First-principles data

Task: estimate the r2SCAN result for LiBiZnF6 in P-31c.
Answer: electrons per atom (filled shells, Bi 6s) 1.9, band centre from the valence band top (filled shells, Bi 6s) -7.42 eV, electrons per atom (filled shells, Bi 6p) 0.9, band centre from the valence band top (filled shells, Bi 6p) -4.33 eV, electrons per atom (filled shells, Zn 3d) 10 and band centre from the valence band top (filled shells, Zn 3d) -3.36 eV

Task: estimate the r2SCAN result for LuMn4Al8 in I4/mmm.
Answer: electrons per atom (filled shells, Lu 5d) 2.4, band centre from the Fermi level (filled shells, Lu 5d) -2.60 eV, electrons per atom (filled shells, Lu 4f) 14, band centre from the Fermi level (filled shells, Lu 4f) -4.86 eV, electrons per atom (filled shells, Mn 3d) 5.9 and band centre from the Fermi level (filled shells, Mn 3d) -2.37 eV

Task: estimate the r²SCAN+U result for K2Zn4Mn2Si4O15 in Imm2.
Answer: electrons per atom (filled shells, K 3p) 6.0, band centre from the valence band top (filled shells, K 3p) -12.90 eV, electrons per atom (filled shells, Zn 3d) 9.9, band centre from the valence band top (filled shells, Zn 3d) -5.73 eV, electrons per atom (filled shells, Mn 3d) 5.2 and band centre from the valence band top (filled shells, Mn 3d) -2.12 eV

Q: What does r2SCAN give for Ca2Pd4Ge3 in Cmce?
A: The electrons per atom (filled shells, Pd 4d) is 9.4, the band centre from the Fermi level (filled shells, Pd 4d) is -3.51 eV, the electrons per atom (filled shells, Ge 4s) is 1.5, the band centre from the Fermi level (filled shells, Ge 4s) is -8.85 eV, the electrons per atom (filled shells, Ge 4p) is 3.1 and the band centre from the Fermi level (filled shells, Ge 4p) is -3.40 eV.